Simulation summary

otherwise H-covered Si(001) with a (2×1) reconstruction, reaction Cl* + H* → HCl(g) (recombinative desorption) with one atom from each of two neighbouring top atoms that aren't dimerised (GeH-Cl and GeH-H), 2.36 nm² simulation cell by transition-state theory on HSE06-D3(BJ)//r2SCAN+rVV10 (remark: r2SCAN+rVV10 missed its lab check on barriers; a higher saddle may lie on the way; a lower path may exist; the surface rearranged as it relaxed) -> log10 of k in 1/s for the activated step at a temperature of 400 °C 0.1, log10 of k in 1/s for the activated step at a temperature of 600 °C 3.1, log10 of k in 1/s for the activated step at a temperature of 800 °C 4.9, log10 of k in 1/s for the activated step at a temperature of 1000 °C 6.2